First-principles data

| compound | symmetry | case | method | remark | surface energy [J/m^2] | measured |
|---|---|---|---|---|---|---|
| (010) orthorhombic InSe surface | Pnnm | film thickness 16.7 Å | SCAN | doubtful: it includes the strain energy of another functional's geometry | 0.79 | - |
| (010) orthorhombic LuYNi₂In surface | Amm2 | film thickness 7.7 Å | DFT (PBEsol) | - | 1.54 | - |
| (100) monoclinic TiVGeSi₃ surface | C2 | film thickness 6.2 Å | PET-MAD-S 1.6 (machine-learned potential) | - | 1.92 | - |
| (11-20) trigonal ordered Mg₀.₇₅Zn₀.₂₅O surface | P3m1 | film thickness 8.0 Å | revPBE | doubtful: it includes the strain energy of another functional's geometry | 1.29 | - |
| NbVO5 | Pmn21 | (100) surface, 7.4 Å film | DFT (r2SCAN) | doubtful: it includes the strain energy of another functional's geometry | 0.50 | - |
| δ-TiH2 | Fm-3m | (110) surface, 13.9 Å film | MACE-MPA-0 (machine-learned potential) | - | 1.76 | - |
| (11-20) trigonal SnCd₂Se₂Te surface | P-3m1 | film thickness 4.2 Å | PBE+D3 | doubtful: it includes the strain energy of another functional's geometry | 0.44 | - |
| (110) cubic Mg₂Si surface | - | film thickness 4.5 Å | RPBE | doubtful: it includes the strain energy of another functional's geometry | 0.67 | - |
| zinc-blende HfC | F-43m | (110) surface, 8.9 Å film | PET-OMAD-S+D3(BJ) (machine-learned potential) | - | 2.43 | HfC (phase not stated): mean surface energy = 2.13 J/m² (1723 K, multiphase equilibrium) |
| (11-20) hexagonal LiO surface | P6₃/mmc | film thickness 7.9 Å | MACE-MPA-0 (machine-learned potential) | - | 0.89 | - |
| clausthalite (PbSe) | - | (110) surface, film thickness 11.0 Å | DFT (PBE) | - | 0.41 | - |
| (11-20) trigonal ordered Cd₀.₅Hg₀.₅S surface | P3m1 | film thickness 6.2 Å | MACE-MPA-0 (machine-learned potential) | - | 0.24 | - |
| (001) rutile TiO₂ surface | - | film thickness 11.7 Å | MACE-MPA-0 (machine-learned potential) | - | 1.02 | TiO2 (rutile, P42/mnm): mean surface energy = 2.2 J/m² (anhydrous surface) |
| (11-20) rhombohedral ordered AlAs₀.₅Sb₀.₅ surface | R3m | film thickness 10.5 Å | PBEsol+D3(BJ) | doubtful: it includes the strain energy of another functional's geometry | 0.89 | - |
| (10-10) hexagonal Hf₂S surface | P6₃/mmc | film thickness 5.8 Å | DFT (PBEsol) | - | 2.21 | - |
| Cr2AsSb | P-6m2 | (11-20) surface, 5.7 Å film | DFT (PBE) | - | 1.12 | - |